First-principles data

r²SCAN+rVV10 run on RbP₁₅ (space group P-1) finished: mean electron effective mass = 1.10 m_e